Computed values

cubic PtSbTe (P2₁3) | r²SCAN | elastic shear modulus 44 GPa | E 114 GPa
monoclinic O₆Si₂Sn (C2/c) | r²SCAN | elastic shear modulus 66 GPa | E 165 GPa
tetragonal HfNTa (P4/nmm) | GGA-PBEsol | elastic shear modulus 109 GPa | E 284 GPa
tetragonal BaNi₈P₄ (I4/m) | r²SCAN | elastic shear modulus 68 GPa | E 177 GPa
HfTi2N2 (R-3m) | r²SCAN | elastic shear modulus 141 GPa | E 349 GPa
La3AgO (Cmcm) | r²SCAN+rVV10 | elastic shear modulus 19 GPa | E 53 GPa
Tl2CdGeTe4 (I-42m) | r²SCAN+rVV10 | elastic shear modulus 13 GPa | E 35 GPa
TiCu2P (I41/amd) | r²SCAN | elastic shear modulus 74 GPa | E 194 GPa
orthorhombic O₂₀Sn₇Ti₃ (Cmmm) | r²SCAN+rVV10 | elastic shear modulus 103 GPa | E 268 GPa
tetragonal LaAgOS (lanthanum silver oxysulfide) (P4/nmm) | r²SCAN | elastic shear modulus 38 GPa | E 98 GPa
orthorhombic Ag₃NaO₂ (Ibam) | r²SCAN | elastic shear modulus 16 GPa | E 44 GPa
tetragonal Zn₂SnO₄ (zinc orthostannate) (P4₁22) | r²SCAN+rVV10 | elastic shear modulus 64 GPa | E 172 GPa
MgInAlS4 (I-4) | r²SCAN+rVV10 | elastic shear modulus 19 GPa | E 49 GPa
orthorhombic CuK₂Sb (Cmcm) | r²SCAN | elastic shear modulus 9 GPa | E 23 GPa
wurtzite gallium phosphide (P6₃mc) | r²SCAN+rVV10 | elastic shear modulus 57 GPa | E 141 GPa; vs lab value: GaP (F-43m): shear modulus = 56.5 GPa, Young's modulus = 140 GPa
tetragonal Ba₂S₄Zr (P4₂/ncm) | r²SCAN+rVV10 | elastic shear modulus 17 GPa | E 48 GPa